Calculations on a Hf atom (bonded to 7 O at 2.06 to 2.25 Å; 2.7 Å from the defect's centre; 4.1 Å into the monoclinic HfO2 from the interface) at interstitial H (charge +1; 5.6 Å into the monoclinic HfO2 from the interface) in a stack of amorphous SiO2 with a monoclinic HfO2(001) overlayer with HSE06 (remark: one small model of the interface) yield a q_IAO(Hf) in the ground state of 1.58 e.
Calculations on an O atom (bonded to 1 Ga and 3 Zn; 3.84 Å from the defect) at an O vacancy holding two H (charge 0; as two H on metals; the missing O was bonded to 4 Zn; nearest metals Zn at 1.8 Å, Zn at 2.1 Å, Zn at 2.4 Å, Zn at 2.8 Å and Ga at 3.4 Å) in amorphous In-Ga-Zn-O (In:Ga:Zn = 1:3:6) with LAK on r²SCAN geometries (remark: such values missed their lab check; a learned potential made the glass) yield a C_Q (e²qQ/h) of ¹⁷O of 2.88 MHz.
Calculations on an O atom (bonded to 4 Hf at 2.00 to 2.37 Å; 2.2 Å from the defect's centre; 2.2 Å into the amorphous HfO2 from the interface) at an O vacancy (charge 0; 0.5 Å into the amorphous HfO2 from the interface) in a stack of a-HfO2 on a-Al2O3 with PBEsol ΔSCF on HSE06 geometries (remark: atoms' shifts narrowly missed their lab check; one small model of the interface) yield an O 1s core-level shift with respect to the mean binding energy in the interior of a-HfO2 without the defect of 0.80 eV, an initial-state part of ΔE_B(O 1s) w.r.t. the mean E_B of interior sites in amorphous HfO2 with the defect absent of 0.67 eV and a final-state relaxation component of the oxygen 1s photoemission shift from the average line inside the amorphous HfO2 before the defect is introduced of 0.13 eV.
Calculations on the reaction Mo(PhMe)2(g) + 6 H2(g) → Mo(s) + 7 C2H4(g) with rev-vdW-DF2 (remark: this method missed its lab check, putting depositions too far uphill) yield an electronic energy change of the reaction, ΔE of 1.36 eV, a Gibbs reaction energy at 200 °C, all gases at 1 bar each of 0.84 eV, a Gibbs reaction energy at 300 °C, all gases at 1 bar each of 0.58 eV and a Gibbs reaction energy at 400 °C, all gases at 1 bar each of 0.35 eV.
Calculations on cobalt aluminide (CoAl) in Pm-3m, #221 (under uniaxial strain perpendicular to (110), in-plane lattice parameters fixed) with r2SCAN (remark: run without spin, though a magnetic state lies lower at the highest stress; past the first instability in r2SCAN) yield a minimum phonon frequency over q-points commensurate with a small supercell at a tensile strain of 15% (excluding acoustic modes at Γ, imaginary given as negative) of 3.10 THz, a minimum phonon frequency over q-points commensurate with a small supercell at a tensile strain of 18% (excluding acoustic modes at Γ, imaginary given as negative) of 2.44 THz and a minimum phonon frequency over q-points commensurate with a small supercell at a tensile strain of 21% (excluding acoustic modes at Γ, imaginary given as negative) of 0.97 THz.
Calculations on AlI2 on Al/Cu-terminated η2-CuAl(001) (axis setting b < c < a) with RPBE//rev-vdW-DF2 (remark: the same calculation in rev-vdW-DF2 missed its lab check; some starts fell apart, so it may be short-lived) yield a formation energy (reference species: Al(s), HI(g), H2(g)) of -2.59 eV.
Calculations on a surface O atom (bonded to Zn, and to C of the adsorbate; accepting an H bond from O; 0.6 Å above the adsorbate-free surface's top heavy atom) beside intact adsorbed CO on (0001) face of wurtzite-structure ZnO after hydroxylation, carrying 5.6 OH bridges per nm² (adsorbed at an areal density of 0.92/nm²) with r²SCAN ΔSCF on r²SCAN+rVV10 geometries (remark: the slab has an unscreened polarization field; a bond of the surface opens) yield a final-state (screening) contribution to the O 1s binding energy shift from the substrate line of 0.64 eV.
Calculations on the aqueous cleavage of the Si-O bond of SiH(SiH3)2-OH (a cluster model of silicon) by acid hydrolysis with H3O⁺ (1 M etchant, 3 more waters treated explicitly, associative channel) with DLPNO-CCSD(T)/CBS//B3LYP-D4 plus ωB97M-V/SMD solvation (remark: this method missed its lab check; probably too high, as the hydronium must stay beside the bond) yield a reactant-complex free energy at 25 °C, referenced to the free reactants of 30.3 kJ/mol, a Gibbs free energy of the first transition state (Si-O bond formation and H transfer) relative to the separated reactants at 25 °C of 61.7 kJ/mol, a ΔG_IM relative to the sum of the isolated reactants (adduct intermediate, T = 25 °C) of 49.6 kJ/mol, a Gibbs free energy of TS2 (Si–O bond cleavage with H transfer) relative to the separated reactants at 25 °C of 62.0 kJ/mol and a free energy of the product complex with respect to the isolated reactants at 25 °C of 32.0 kJ/mol.
With r²SCAN ΔSCF, we obtain for an In atom (with a share of the trapped electrons; neighbours O at 2.10, 2.14, 2.21 and 2.57 Å; nearest metal Ga at 2.67 Å; 1.56 Å from the defect) at an O vacancy with one H 2.0 Å away (charge -1; as H on metal; the missing O was bonded to 1 In and 2 Ga; the metals nearest to the vacant site are Ga at 1.5 Å, In at 1.6 Å, Ga at 2.3 Å, Ga at 3.3 Å and Zn at 3.6 Å) in amorphous In-Ga-Zn-O (In:Ga:Zn = 1:4:1) (remark: not checked against measurements; a learned potential made the glass; metals trap two of the electrons, and in HSE06 such forms are almost never as stable as charge +1; without the cell's charged background, about 0.2 eV higher per unit of positive charge) an In 3d binding energy relative to the average for indium in the defect-free film of -0.35 eV.
With HSE06 on r²SCAN geometries, we obtain for an O atom (bonded to 3 In and 1 Ga at 1.93 to 2.49 Å) in amorphous In-Ga-O with In:Ga = 2:1 (non-defective cell, melt-quench realization 4) (remark: such values missed their lab check; a learned potential made the glass; the sign means little, as η is near 1) a C_Q (e²qQ/h) of ¹⁷O of 4.06 MHz.
Calculations on an In atom (neighbours O at 2.03, 2.03, 2.16, 2.21 and 2.30 Å; nearest metal In at 3.11 Å; 2.54 Å from the defect) at interstitial H (charge +1; as a hydroxyl; nearest metals In at 2.5 Å, In at 2.6 Å, In at 2.7 Å, In at 2.8 Å and Zn at 2.9 Å) in amorphous In-Zn-O with In:Zn = 5:1 with LAK on r²SCAN geometries (remark: such values missed their lab check, which had only other elements; a learned potential made the glass) yield a ¹¹⁵In quadrupole coupling C_Q (eQV_zz/h) of -322 MHz and a η (EFG) of 0.49.
With LAK ΔSCF on r²SCAN geometries, we obtain for an O atom (neighbours In at 2.08 Å (which has 3 O), In at 2.12 Å (5 O), In at 2.26 Å (5 O), In at 2.52 Å (6 O); 2.87 Å from the defect) at an O vacancy (charge 0; the missing O was bonded to 4 In; nearest metals In at 1.4 Å, In at 2.1 Å, In at 2.2 Å, In at 2.5 Å and In at 3.8 Å) in amorphous In-Ga-Zn oxide (In:Ga:Zn = 10:1:1) (remark: not checked against measurements; a learned potential made the glass; it may ionize in a larger cell) an O 1s binding energy relative to the average for oxygen in the defect-free film of -0.40 eV.
Calculations on a C atom (in C6H15O3Ti; bonded to H, O and 2 C; one of 2 alike) of the adsorbed product of the step O-Ti(OiPr)3* + H2O → O-Ti(OH)(OiPr)2* + iPrOH (earlier: Ti(OiPr)4 binds at O-H and loses OiPr as iPrOH) on hydroxylated anatase TiO2(001) at a terminal OH coverage of 4.7 nm⁻² (adsorbed at an areal density of 0.78/nm²) with PBEsol ΔSCF on r²SCAN+rVV10 geometries (remark: not checked against measurements; the real surface's full reconstruction is left out; the product may have lower forms) yield a core-level C 1s binding-energy shift (relative to C bonded to H, O and 2 C in gaseous Ti(OiPr)4) of -0.27 eV.
With harmonic transition-state theory on RPBE//rev-vdW-DF2, we obtain for the reaction Co(iPr-dad)* → Co* + iPr-dad* on Co/Si-terminated CoSi2(110) (iPr-dad: 1,4-diisopropyl-1,4-diazabutadiene) (remark: no saddle was found on the path) a log10 of the rate constant of the forward reaction in s⁻¹ at 200 °C of 10.8, a log10 of the rate constant of the forward reaction in s⁻¹ at 300 °C of 11.3, a log10 of the rate constant of the forward reaction in s⁻¹ at 400 °C of 11.7 and a log10 of the reverse rate constant in s⁻¹ at 300 °C, per site at unit coverages of 9.8.
Calculations on an In atom (bonded to 6 O; 3.19 Å from the defect) at an O vacancy holding one H (charge -1; as H on metal; the missing O was bonded to 4 In; nearest metals In at 1.7 Å, In at 2.3 Å, In at 2.4 Å, In at 2.7 Å and In at 3.2 Å) in amorphous In-Ga-O with In:Ga = 3:1 with r2SCAN (remark: not checked against measurements; a learned potential made the glass; it may ionize in a larger cell; metals trap two of the electrons, and in HSE06 such forms are almost never as stable as charge +1; without the cell's charged background, about 0.2 eV higher per unit of positive charge; with the core hole its sign may differ) yield an In 1s binding energy shift without final-state effects, relative to the In average in the defect-free film of -0.06 eV and a change in the atom's initial-state In 1s binding energy on introducing the defect of 0.02 eV.
Calculations on the reaction Te-O + NH3 → Te-NH2 + H-O of one molecule with one Te-O bond in amorphous TeO2 network (at a typical Te–O–Te linkage of 123°, breaking bond 1.99 Å, target Te bonded to 4 O, leaving O to 2 Te) with PBE0-D3(BJ) on r²SCAN+rVV10 geometries (remark: a learned potential made the glass; the attacked bond doesn't fully break) yield a theoretical E_LUMO − E_HOMO at Γ for the TS cell of 4.49 eV and a theoretical Γ-point band gap of the product supercell of 4.37 eV.
Calculations on anatase TiO2 with 1 Zn for Ti and 2 Ta for Ti in 16 formula units (lowest arrangement found, stress-free, space group P-4m2, the ideal anatase cell's axes a ≤ b, single domain at 0 K and fixed strain) with LDA (remark: the same calculation in r2SCAN+rVV10 missed its lab check) yield a relative permittivity ε_r in the b direction from the D–E chord between ±1 MV/cm of 49.4, an induced polarization ΔP along b at E = 1 MV/cm of 4.29 μC/cm² and an energy storage density at 1 MV/cm along b of 2.13 J/cm³.
Calculations on the Mg-Li pair (Mg_Ga–Li_Ga) in alpha-gallium nitride (spin magnetic moments of 1 and 0 μB in charge states -2 and -3, respectively) with HSE06 (remark: the pair isn't bound at some charges; such barriers missed their lab check, and real ones can be far lower) yield an electron capture barrier E_b (classical, CCD, initial charge state q = -2) of 0.06 eV, a ΔE_b for e⁻ capture (Marcus), initial charge state -2 of 0.09 eV and a Marcus barrier for hole capture in charge state -3 of 0.53 eV.
Calculations on the reaction SiH2I2* → SiHI2* + H* on Si-terminated TaSi2(10-12) precovered with 7.9 CH3 per nm² (1.53 nm² cell) with harmonic transition-state theory on rev-vdW-DF2 (remark: this method missed its lab check on clean surfaces' barriers; the surface itself rearranges; an adsorbed state may be short-lived; it may split as it lands; the layer has a lower arrangement that the search missed; the saddle is mainly another motion than the bond's breaking) yield a log10 of the rate constant of the forward reaction in s⁻¹ at 200 °C of 6.0, a log10 of the rate constant of the forward reaction in s⁻¹ at 300 °C of 7.1 and a log10 of the rate constant of the forward reaction in s⁻¹ at 400 °C of 7.9.
Calculations on Co substituting for Cu at the coincidence interface of Al-terminated θ-CuAl2(001) with Ti(0001) (most stable site, one solute atom per 1.08 nm², matched at 3:15 surface cells, rotated by 15°, Ti strained by 0.1% and -3.6%) with r2SCAN (remark: an idealized interface, with no sites tried inside the Ti; the partner has distorted; the host has moments that may be an artifact; the interface was relaxed in a higher electronic state) yield a r_min(Co–Al) measured from the solute of 2.34 angstrom, a r_min(Co–Cu) measured from the solute of 2.51 angstrom, a r_min(Co–Ti) measured from the solute of 3.02 angstrom, a Q_Bader(Co solute) of -3.83 e, an atomic magnetic moment of the Co solute, Hirshfeld partitioning of 0.01 μ_B and a Co solute Voronoi volume of 11.9 Å^3.
With r2SCAN, we obtain for aluminum antimonide (AlSb) in F-43m, #216 (under [100] uniaxial tensile stress) a strain perpendicular to both the pulling direction and [010] at 30% axial extension of -5.6 %, a strain perpendicular to both the pulling direction and [010] at 32.5% axial extension of -6.5 %, a strain perpendicular to both the pulling direction and [010] at 33.8% axial extension of -6.8 % and a strain perpendicular to both the pulling direction and [010] at 35% axial extension of -7.8 %.
With HSE06-D3(BJ)//r²SCAN+rVV10, we obtain for the reaction GeH2* → GeH* + H* (decomposition of an adsorbed fragment; the group's H moves to a surface Si atom that is two bonds from its site) bridging the two atoms of one dimer (Si and Si) on otherwise clean Si0.5Ge0.5(001)-(2×1) coherently strained to Si (−2.0% strain) (2.36 nm² surface cell) (remark: r2SCAN+rVV10 missed its lab check on barriers; one random arrangement of the alloy; the path was followed in a higher electronic state) an energy barrier of 0.88 eV.
With optB86b-vdW on r²SCAN geometries, we obtain for Ni impurity in aluminum (Al) in Fm-3m, #225 (remark: the same calculation in r2SCAN missed its lab check on differences between solutes) an equilibrium vacancy-mechanism diffusion activation energy Q, measured from its lowest-energy site of 1.38 eV.
Calculations on gaseous C2H4 (name: ethylene) with G0W0@ωB97X-D3(BJ)//ωB97X-D3(BJ) yield a binding energy of the occupied level numbered 1 from the HOMO, degenerate sets counted once of 10.6 eV, a binding energy of the occupied level numbered 2 from the HOMO, degenerate sets counted once of 13.2 eV, a binding energy of the occupied level numbered 3 from the HOMO, degenerate sets counted once of 15.0 eV, a binding energy of the occupied level numbered 4 from the HOMO, degenerate sets counted once of 16.5 eV and a binding energy of the occupied level numbered 5 from the HOMO, degenerate sets counted once of 19.7 eV.
Calculations on Si2H6 adsorbate on Ir(111) predosed with 1.9 hfac per square nanometre (1.61 nm² cell, hfac: hexafluoroacetylacetonate) with rev-vdW-DF2 (remark: this method missed its lab check on clean surfaces; an adsorbed state may be short-lived; only a state on top of the layer, and a chemisorbed one may have been missed; it may split as it lands) yield an adsorption energy E_ads (negative = bound) of -0.34 eV.
Calculations on the homogeneous gas-phase protolytic reaction between AlH2(CH3) and H2 producing AlH3 and CH4 with transition-state theory with Eckart tunneling on PW6B95-D3(BJ)//ωB97X-D3(BJ) (remark: the same calculation in ωB97M-V missed its lab check on rates) yield a log10 k_HPL at 100 °C (k in cm³/molecule/s) of -26.7, a log10 k_HPL at 200 °C (k in cm³/molecule/s) of -23.8, a log10 k_HPL at 300 °C (k in cm³/molecule/s) of -21.8 and a log10 k_HPL at 400 °C (k in cm³/molecule/s) of -20.4.
With harmonic transition-state theory on rev-vdW-DF2, we obtain for the reaction Ni(CH2CHCH2)(Cp)* → Ni(CH2CHCH2)* + (Cp)* on Ni/Si-terminated NiSi(111) precovered with 2.6 H per nm² (surface cell area 1.16 nm²) (remark: this method missed its lab check on clean surfaces' barriers; the layer rearranges into a higher form than its reference, and a lower one may exist; the barrier may be too high, as the path starts above the reactants' lowest state; DFT didn't follow the whole path; may be too fast, as any rise to the separated fragments isn't counted) a log10 of the rate constant of the forward reaction in s⁻¹ at 200 °C of 7.2, a log10 of the rate constant of the forward reaction in s⁻¹ at 300 °C of 8.2 and a log10 of the rate constant of the forward reaction in s⁻¹ at 400 °C of 9.0.
With r²SCAN+rVV10, we obtain for a W atom (bonded to 6 F, and to O of the surface) of intact adsorbed WF6 on AlN(10-10) with one OH on each surface Al atom and one H on each surface N atom (adsorbed at an areal density of 1.08/nm²) (remark: the surface is metastable, as it has a lower form; partly dissociated, with a bond stretched by over 18%; at best metastable, as a reacted form is lower; a bond of the surface opens) a smallest bonded W–F distance of 1.85 angstrom, a largest bond length d(W–F) of 2.19 angstrom, a tungsten–oxygen bond distance to the surface of 1.81 angstrom and a Δz above the uppermost heavy atom of the adsorbate-free surface of 1.5 angstrom.
With transition-state theory with Eckart tunneling on ωB97M-V//ωB97X-D3(BJ), we obtain for the gas-phase oxidative addition Cu(acac) + N2H4 → Cu(acac)(NH2)2 (acac: acetylacetonate) (remark: this method missed its lab check on rates; spin-contaminated; may be far slower at low pressure; the pair may be trapped as a complex) a log10 of the per-collision reaction probability at 100 °C in the high-pressure limit of -12.0, a log10 of the per-collision reaction probability at 200 °C in the high-pressure limit of -10.6, a log10 of the per-collision reaction probability at 300 °C in the high-pressure limit of -9.5 and a log10 of the per-collision reaction probability at 400 °C in the high-pressure limit of -8.8.
Calculations on C-doped tetragonal (P42/nmc) Hf0.5Zr0.5O2 with C on 3.12% of anion sites and charge-compensating O vacancies on 3.12% of O sites (0 GPa, Hf16Zr16C2O60 quasirandom supercell, single configuration) with LDA (remark: not checked against measurements) yield a shortest pseudocubic lattice parameter of 5.030 angstrom, a pseudocubic lattice parameter b_pc, with a_pc ≤ b_pc ≤ c_pc of 5.036 angstrom and a longest edge of the pseudocubic cell of 5.071 angstrom.
With rev-vdW-DF2, we obtain for the band of the Si-O stretch of OH bonded to Si (the lower in wavenumber of 2 such; one mode per cell) at the reacting site after the step O-H* + Hf(MeCp)2Me(OMe) → O-Hf(MeCp)2(OMe)* + CH4 on α-cristobalite SiO2(101) surface with 4.9 single silanol groups per nm² (cell area 1.6 nm²) (remark: the product may have lower forms) an avg. bond length (stretching bonds) of 1.635 angstrom.
Calculations on oxygen vacancy in amorphous mixed In–Sn oxide, metal ratio In:Sn = 1:1 (E_F at the CBM, referenced to ½O2) with HSE06 (relaxed in HSE06) (remark: a learned potential made the glass; not checked against measurements) yield a standard deviation of the formation energy over sites, charge state +2 of 0.69 eV.